Simulation summary

compound & space group & case & theory & remark & result \\
\hline
Co$_{2}$PtNiSi$_{4}$ & Pm, #6 & (001) plane strained biaxially by -2% & GGA-PBEsol & - & unit-cell edge length a 5.040 Å; lattice parameter b 3.261 Å; lattice constant c 5.902 Å; density 8.286 g/cm3; avg. NN distance r$_{NN}$ 2.265 Å; min. Co–1NN distance 2.211 Å \\
NdCoGa & Pnma, #62 & - & GGA-PBE & - & volume 19.0 A^3/atom \\
CrCoO$_{3}$ & R3c, #161 & - & GGA-PBE & not the ground state; doubtful & CBM effective mass 2.39 m_0 \\
NbGe$_{2}$ & Fddd, #70 & - & MACE-MPA-0 (machine-learned potential) & - & volume 16.4 A^3/atom \\
WMoSe$_{3}$Te & P3m1, #156 & -1.5% uniaxial strain parallel to [11$\bar{2}$0] & DFT-LDA & - & hole effective mass (harmonic mean over directions) 1.224 m_0 \\
MnFe$_{2}$Pt$_{2}$Co$_{7}$ & Pmm2, #25 & - & r²SCAN & - & average DOS within approximately ±0.4 eV of the Fermi level 0.764 states/eV per atom; spin polarization around the Fermi energy -58.39 %; highest spin moment of any atom 3.744 μ_B \\
Zr$_{3}$N & P6$_{3}$22, #182 & cell parameters taken from Zr$_{3}$C & GGA-PBE & - & avg. NN distance r$_{NN}$ 2.292 Å; average distance from the N site to its 6 nearest neighbors 2.292 Å \\
MoO$_{3}$ & Pm$\bar{3}$m, #221 & - & r²SCAN & - & polycrystalline shear modulus in the Voigt-Reuss-Hill approximation 123.4 GPa; Young's modulus E in the Hill approximation 314.3 GPa; C$_{11}$ 589.7 GPa; C$_{12}$ 52.03 GPa; C$_{44}$ 68.82 GPa \\
SnSiO$_{4}$ & Pc, #7 & (001) plane strained biaxially by +3% & PET-OMAD-S (machine-learned potential) & - & volume 18.0 A^3/atom \\
Cu6STe5 & Pmm2 & - & PBE+D3(BJ) & - & maximum distance from Cu to its first-shell neighbors 2.713 Å \\
Al$_{6}$P$_{5}$As & P3m1, #156 & (0001) plane strained biaxially by +1% & GGA-PBEsol & - & softest optical mode frequency at q = 0 (negative if unstable) 55.60 cm-1; orientationally averaged electronic relative permittivity ε$_{r}$,∞ 8.554 \\
Cd$_{6}$HgTe$_{7}$ & R3m, #160 & - & r2SCAN+D3(BJ) & - & hole effective mass (harmonic mean over directions) 0.177 m_0 \\
GeO2 & Fm-3m & - & DFT-LDA & - & DOS(E$_{F}$) 0.021 states/eV per atom; energy relative to the P3221 phase 428.9 meV per atom \\
KLaSn2O6 & Amm2 & - & HSE06@PBE & - & calculated direct band gap 3.240 eV \\
HfSnO$_{4}$ & I4$_{1}$/a, #88 & pressure: 4 GPa & HSE06@PBE & - & calculated E$_{gap}$ 5.00 eV \\
GeScSbTe$_{4}$ & I$\bar{4}$m2, #119 & +1.5% uniaxial strain parallel to [001] & GGA-PBE & - & average Poisson strain -0.103 % \\